Calculated properties

We ran r2SCAN on Y_Ir⁰ in tetragonal IrY4Mg3 [P4/mmm] (32-atom supercell) and found that its electronic DOS in a window of about ±0.4 eV centered on the Fermi energy is 0.857 states/eV per atom. When cubic AlRuMnTi(110) surface [F-43m] (6.3 Å thick film) is calculated with MS-B86bl (remark: doubtful), the WF is 4.5 eV. When a film, in (10-10) orientation, of Na3Ba3As2Bi (≈7-Å-thick layer with the outermost Ba substituted by Sr, indices in the ordered crystal's lattice basis) is calculated with optB88-vdW, the electron affinity is 2.8 eV. We ran revTPSS on orthorhombic Mo2WNbSi2Ge6 [Imm2] (remark: doubtful: it includes the strain energy of another functional's geometry) and found that its mixing enthalpy with respect to Amm2 WMoSiGe3 and Amm2 NbMoSiGe3 is 0.246 meV per atom.